PBEsol (partly with r2SCAN force constants) + T-matrix and Boltzmann transport gives a substitutional Pt impurity at the Al site in wurtzite aluminium nitride (charge state -3, off-center Pt, free-carrier scattering neglected, defect concentration 1×10²⁰ cm⁻³, directionally averaged) (remark: the same calculation in r2SCAN missed its lab check on dopants that give free carriers; the defect's scattering is probably a little low) a LTC at 300 K with the defect modelled solely by changes in interatomic force constants of 112 W m⁻¹ K⁻¹.
PBEsol (partly with r2SCAN force constants) + T-matrix and Boltzmann transport predicts that a substitutional Zn impurity at the C site in 4H-carborundum (4H structure, hexagonal C lattice site, charge-neutral, spin moment 2 μB per defect, 1×10²⁰ defects per cm³) (remark: the same calculation in r2SCAN missed its lab check; leaves out scattering by the defect's spin or reorientation; may not be converged in the phonon mesh; from a small supercell, whose images affect the defect strongly; sensitive to a small gap between the defect's levels) has a κ_lat perpendicular to c at 300 K of 121 W m⁻¹ K⁻¹ and a κL ∥ c at 300 K of 111 W m⁻¹ K⁻¹.
r2SCAN + T-matrix and Boltzmann transport gives a substitutional Re impurity at the In site in zinc-blende indium monophosphide [F-43m] (defect conc. 1E20/cm³, charge 0) (remark: this method missed its lab check) a κL (300 K, defect mass perturbation only) of 33.0 W m⁻¹ K⁻¹ and a LTC at 300 K with the defect modelled solely by changes in interatomic force constants of 35.4 W m⁻¹ K⁻¹.
PBEsol (partly with r2SCAN force constants) + T-matrix and Boltzmann transport gives Ca on Zn's site in ZnInGaO4 [R3m] (ordered model, neutral, 1e20 defects/cm³) (remark: the same calculation in r2SCAN missed its lab check; the real, disordered material conducts heat much less well) a κ_lat perpendicular to c at 300 K of 23.1 W m⁻¹ K⁻¹ and a κL ∥ c at 300 K of 17.3 W m⁻¹ K⁻¹.
HSE06 (partly with r2SCAN force constants) + T-matrix and Boltzmann transport predicts that interstitial Au in diamond cubic Si [Fd-3m] (charge +1, no free-carrier scattering) (remark: the same calculation in r2SCAN missed its lab check on dopants that give free carriers; from a small supercell, whose images affect the defect strongly; rough, as an atom is too loosely held to be harmonic) has a 300 K lattice thermal conductivity at a defect density of 1E17 cm-3 of 171 W m⁻¹ K⁻¹, a kL (300 K, defect conc. 1e18 cm⁻³) of 159 W m⁻¹ K⁻¹, a phonon contribution to the thermal conductivity at 300 K with 1 × 10¹⁹ defects per cm³ of 120 W m⁻¹ K⁻¹ and a lattice heat conductivity for 1 × 10²⁰ defects per cubic centimetre at 300 K of 49.0 W m⁻¹ K⁻¹.
HSE06 (partly with r2SCAN force constants) + T-matrix and Boltzmann transport gives silicon vacancies in beta-trisilicon tetranitride (charge state -4, free-carrier scattering neglected, defect concentration 1 × 10²⁰ cm⁻³, directionally averaged) (remark: the same calculation in r2SCAN missed its lab check on dopants that give free carriers; the defect's scattering is probably a little low; this method makes the pure crystal's conductivity far too high; a lower structure may have been missed; this charge state may not be the stable one) a κ_lat at 300 K with boundary scattering (L = 20 nm) of 15.3 W m⁻¹ K⁻¹, a κ_lat at 300 K with boundary scattering (L = 100 nm) of 27.7 W m⁻¹ K⁻¹ and a κ_lat at 300 K with boundary scattering (L = 1000 nm) of 50.1 W m⁻¹ K⁻¹.
PBEsol (partly with r2SCAN force constants) + T-matrix and Boltzmann transport gives a substitutional Bi impurity at the Si site in zinc-blende Ge0.5Si0.5 [F-43m] (ordered approximant, net defect charge +1 e, 1×10²⁶ defects/m³, e-ph scattering omitted) (remark: the same calculation in r2SCAN missed its lab check on dopants that give free carriers; from a small supercell, whose images affect the defect strongly; the real, disordered material conducts heat much less well) a κ_lat at 300 K with boundary scattering (L = 20 nm) of 7.55 W m⁻¹ K⁻¹, a κ_lat at 300 K with boundary scattering (L = 100 nm) of 15.2 W m⁻¹ K⁻¹ and a κ_lat at 300 K with boundary scattering (L = 1000 nm) of 23.6 W m⁻¹ K⁻¹.
HSE06 (partly with r2SCAN force constants) + T-matrix and Boltzmann transport gives a Nb substitutional in carbon [Fd-3m] (charge state -1, 2 unpaired electrons, free-carrier scattering neglected) (remark: the same calculation in r2SCAN missed its lab check on dopants that give free carriers; leaves out scattering by the defect's spin or reorientation; from a small supercell, whose images affect the defect strongly) a 300 K lattice thermal conductivity at a defect density of 1E17 cm-3 of 2580 W m⁻¹ K⁻¹, a kL (300 K, defect conc. 1e18 cm⁻³) of 2400 W m⁻¹ K⁻¹, a phonon contribution to the thermal conductivity at 300 K with 1 × 10¹⁹ defects per cm³ of 1610 W m⁻¹ K⁻¹ and a lattice heat conductivity for 1 × 10²⁰ defects per cubic centimetre at 300 K of 505 W m⁻¹ K⁻¹.
HSE06 (partly with r2SCAN force constants) + T-matrix and Boltzmann transport gives an interstitial O atom in wurtzite gallium mononitride (N_defect = 1e20 cm^-3, charge state -2, free-carrier scattering omitted) (remark: the same calculation in r2SCAN missed its lab check on dopants that give free carriers; the defect's scattering is probably a little low) a κ_lat perpendicular to c at 300 K of 103 W m⁻¹ K⁻¹ and a κL ∥ c at 300 K of 99.3 W m⁻¹ K⁻¹.
HSE06 (partly with r2SCAN force constants) + T-matrix and Boltzmann transport gives a substitutional C impurity at the O site in rock-salt magnesium monoxide (defect conc. 1E20/cm³, zero charge, 2 unpaired e⁻) (remark: the same calculation in r2SCAN missed its lab check; leaves out scattering by the defect's spin or reorientation; the change in the bonds probably reaches beyond the atoms calculated) a κ_lat at 300 K with boundary scattering (L = 20 nm) of 17.6 W m⁻¹ K⁻¹, a κ_lat at 300 K with boundary scattering (L = 100 nm) of 27.8 W m⁻¹ K⁻¹ and a κ_lat at 300 K with boundary scattering (L = 1000 nm) of 37.4 W m⁻¹ K⁻¹.
PBEsol (partly with r2SCAN force constants) + T-matrix and Boltzmann transport predicts that gallium vacancies in alpha-gallium sesquioxide [R-3c] (charge state -3, free-carrier scattering neglected, directionally averaged) (remark: the same calculation in r2SCAN missed its lab check on dopants that give free carriers; the defect's scattering is probably a little low; the change in the bonds probably reaches beyond the atoms calculated; a lower structure may have been missed; this charge state may not be the stable one) has a 300 K lattice thermal conductivity at a defect density of 1E17 cm-3 of 15.2 W m⁻¹ K⁻¹, a kL (300 K, defect conc. 1e18 cm⁻³) of 15.2 W m⁻¹ K⁻¹, a phonon contribution to the thermal conductivity at 300 K with 1 × 10¹⁹ defects per cm³ of 14.8 W m⁻¹ K⁻¹, a lattice heat conductivity for 1 × 10²⁰ defects per cubic centimetre at 300 K of 12.4 W m⁻¹ K⁻¹ and a κL at 300 K with 1 × 10²¹ defects/cm³ of 6.78 W m⁻¹ K⁻¹.
PBEsol (partly with r2SCAN force constants) + T-matrix and Boltzmann transport gives a substitutional B impurity at the In site in bixbyite diindium trioxide [Ia-3] (B displaced from the C2 In site (B_i–V_In-like), q = 0) (remark: the same calculation in r2SCAN missed its lab check) a 300 K lattice thermal conductivity at a defect density of 1E17 cm-3 of 12.8 W m⁻¹ K⁻¹, a kL (300 K, defect conc. 1e18 cm⁻³) of 12.7 W m⁻¹ K⁻¹, a phonon contribution to the thermal conductivity at 300 K with 1 × 10¹⁹ defects per cm³ of 12.0 W m⁻¹ K⁻¹ and a lattice heat conductivity for 1 × 10²⁰ defects per cubic centimetre at 300 K of 8.70 W m⁻¹ K⁻¹.
HSE06 (partly with r2SCAN force constants) + T-matrix and Boltzmann transport predicts that a substitutional C impurity at the O site in monoclinic hafnium(IV) oxide (C relaxed away from the three-coordinate oxygen site, resembling a vacancy–interstitial complex, +4 charge state, 1×10²⁰ defects per cm³, electron–phonon scattering not included, orientationally averaged) (remark: the same calculation in r2SCAN missed its lab check on dopants that give free carriers; the defect's scattering is probably a little low; the host's anharmonic force constants fit less well than usual) has a LTC at 300 K with the defect modelled solely by changes in interatomic force constants of 8.94 W m⁻¹ K⁻¹.
r2SCAN + T-matrix and Boltzmann transport gives a substitutional P impurity at the Al site in α-aluminum(III) oxide (neutral charge state, isotropic average) (remark: this method missed its lab check) a 300 K lattice thermal conductivity at a defect density of 1E17 cm-3 of 39.5 W m⁻¹ K⁻¹, a kL (300 K, defect conc. 1e18 cm⁻³) of 39.4 W m⁻¹ K⁻¹, a phonon contribution to the thermal conductivity at 300 K with 1 × 10¹⁹ defects per cm³ of 38.3 W m⁻¹ K⁻¹, a lattice heat conductivity for 1 × 10²⁰ defects per cubic centimetre at 300 K of 31.6 W m⁻¹ K⁻¹ and a κL at 300 K with 1 × 10²¹ defects/cm³ of 17.9 W m⁻¹ K⁻¹.
HSE06 (partly with r2SCAN force constants) + T-matrix and Boltzmann transport gives Sb on As's site in zinc-blende AlAs [F-43m] (neutral, 1e20 defects/cm³) (remark: the same calculation in r2SCAN missed its lab check) a κ_lat at 300 K with boundary scattering (L = 20 nm) of 7.99 W m⁻¹ K⁻¹, a κ_lat at 300 K with boundary scattering (L = 100 nm) of 18.3 W m⁻¹ K⁻¹ and a κ_lat at 300 K with boundary scattering (L = 1000 nm) of 35.3 W m⁻¹ K⁻¹.
HSE06 (partly with r2SCAN force constants) + T-matrix and Boltzmann transport predicts that a substitutional H impurity at the O site in bromellite (beryllium monoxide) (charge state +1, free-carrier scattering neglected, defect concentration 1 × 10²⁰ cm⁻³, directionally averaged) (remark: the same calculation in r2SCAN missed its lab check on dopants that give free carriers; the defect's scattering is probably a little low) has a LTC at 300 K with the defect modelled solely by changes in interatomic force constants of 210 W m⁻¹ K⁻¹.
HSE06 (partly with r2SCAN force constants) + T-matrix and Boltzmann transport predicts that a substitutional Si impurity at the Ga site in zinc-blende gallium monoarsenide [F-43m] (N_defect = 1e20 cm^-3, charge state +1, free-carrier scattering omitted) (remark: the same calculation in r2SCAN missed its lab check on dopants that give free carriers; the defect's scattering is probably a little low) has a LTC at 300 K with the defect modelled solely by changes in interatomic force constants of 41.5 W m⁻¹ K⁻¹.
PBEsol (partly with r2SCAN force constants) + T-matrix and Boltzmann transport gives Cl on P's site in zinc-blende AlP [F-43m] (charge +2, no free-carrier scattering, 1e20 defects/cm³) (remark: the same calculation in r2SCAN missed its lab check on dopants that give free carriers; the defect's scattering is probably a little low) a κ_lat at 300 K with boundary scattering (L = 20 nm) of 9.69 W m⁻¹ K⁻¹, a κ_lat at 300 K with boundary scattering (L = 100 nm) of 18.5 W m⁻¹ K⁻¹ and a κ_lat at 300 K with boundary scattering (L = 1000 nm) of 29.7 W m⁻¹ K⁻¹.
r2SCAN + T-matrix and Boltzmann transport gives Al on Zr's site in monoclinic ZrO2 [P21/c] (charge -1, no free-carrier scattering, 1e20 defects/cm³, averaged over directions) (remark: this method missed its lab check on dopants that give free carriers; the defect's scattering is probably a little low; the host's anharmonic force constants fit less well than usual) a LTC at 300 K with the defect modelled solely by changes in interatomic force constants of 9.01 W m⁻¹ K⁻¹.
HSE06 (partly with r2SCAN force constants) + T-matrix and Boltzmann transport gives interstitial N in zinc-blende BP [F-43m] (charge +1, no free-carrier scattering, 1e20 defects/cm³) (remark: the same calculation in r2SCAN missed its lab check on dopants that give free carriers; from a small supercell, whose images affect the defect strongly) a κL (300 K, massless defect, IFC perturbation only) of 217 W m⁻¹ K⁻¹.
PBEsol (partly with r2SCAN force constants) + T-matrix and Boltzmann transport predicts that a S substitutional in diamond-cubic germanium (defect charge +1, spin moment 1 μB, phonon-electron scattering not included) (remark: the same calculation in r2SCAN missed its lab check on dopants that give free carriers; leaves out scattering by the defect's spin or reorientation; from a small supercell, whose images affect the defect strongly; the host's gap nearly or wholly closes in this functional; sensitive to a small gap between the defect's levels) has a 300 K lattice thermal conductivity at a defect density of 1E17 cm-3 of 49.9 W m⁻¹ K⁻¹, a kL (300 K, defect conc. 1e18 cm⁻³) of 49.5 W m⁻¹ K⁻¹, a phonon contribution to the thermal conductivity at 300 K with 1 × 10¹⁹ defects per cm³ of 46.5 W m⁻¹ K⁻¹, a lattice heat conductivity for 1 × 10²⁰ defects per cubic centimetre at 300 K of 32.7 W m⁻¹ K⁻¹ and a κL at 300 K with 1 × 10²¹ defects/cm³ of 13.5 W m⁻¹ K⁻¹.
PBEsol (partly with r2SCAN force constants) + T-matrix and Boltzmann transport gives a substitutional Zn impurity at the Ga site in zinc-blende gallium(III) antimonide [F-43m] (q = -1, no scattering by free electrons or holes) (remark: the same calculation in r2SCAN missed its lab check on dopants that give free carriers; the defect's scattering is probably a little low; the host's gap nearly or wholly closes in this functional) a 300 K lattice thermal conductivity at a defect density of 1E17 cm-3 of 29.9 W m⁻¹ K⁻¹, a kL (300 K, defect conc. 1e18 cm⁻³) of 29.9 W m⁻¹ K⁻¹, a phonon contribution to the thermal conductivity at 300 K with 1 × 10¹⁹ defects per cm³ of 29.6 W m⁻¹ K⁻¹, a lattice heat conductivity for 1 × 10²⁰ defects per cubic centimetre at 300 K of 27.3 W m⁻¹ K⁻¹ and a κL at 300 K with 1 × 10²¹ defects/cm³ of 18.3 W m⁻¹ K⁻¹.
r2SCAN + T-matrix and Boltzmann transport gives a substitutional H impurity at the O site in zincite (zinc monoxide) (charge state +1, free-carrier scattering neglected, defect concentration 1 × 10²⁰ cm⁻³, directionally averaged) (remark: this method missed its lab check on dopants that give free carriers; the defect's scattering is probably a little low; rough, as an atom is too loosely held to be harmonic) a κ_lat at 300 K with boundary scattering (L = 20 nm) of 9.07 W m⁻¹ K⁻¹, a κ_lat at 300 K with boundary scattering (L = 100 nm) of 15.1 W m⁻¹ K⁻¹ and a κ_lat at 300 K with boundary scattering (L = 1000 nm) of 21.2 W m⁻¹ K⁻¹.
r2SCAN + T-matrix and Boltzmann transport gives Si on Sn's site in rutile SnO2 [P42/mnm] (neutral, averaged over directions) (remark: this method missed its lab check) a 300 K lattice thermal conductivity at a defect density of 1E17 cm-3 of 47.1 W m⁻¹ K⁻¹, a kL (300 K, defect conc. 1e18 cm⁻³) of 47.0 W m⁻¹ K⁻¹, a phonon contribution to the thermal conductivity at 300 K with 1 × 10¹⁹ defects per cm³ of 45.9 W m⁻¹ K⁻¹, a lattice heat conductivity for 1 × 10²⁰ defects per cubic centimetre at 300 K of 38.3 W m⁻¹ K⁻¹ and a κL at 300 K with 1 × 10²¹ defects/cm³ of 20.1 W m⁻¹ K⁻¹.
PBEsol (partly with r2SCAN force constants) + T-matrix and Boltzmann transport gives an interstitial Cu atom in cubic boron nitride (q = -1, no scattering by free electrons or holes) (remark: the same calculation in r2SCAN missed its lab check on dopants that give free carriers; the defect's scattering is probably a little low; from a small supercell, whose images affect the defect strongly) a 300 K lattice thermal conductivity at a defect density of 1E17 cm-3 of 861 W m⁻¹ K⁻¹, a kL (300 K, defect conc. 1e18 cm⁻³) of 810 W m⁻¹ K⁻¹, a phonon contribution to the thermal conductivity at 300 K with 1 × 10¹⁹ defects per cm³ of 594 W m⁻¹ K⁻¹ and a lattice heat conductivity for 1 × 10²⁰ defects per cubic centimetre at 300 K of 249 W m⁻¹ K⁻¹.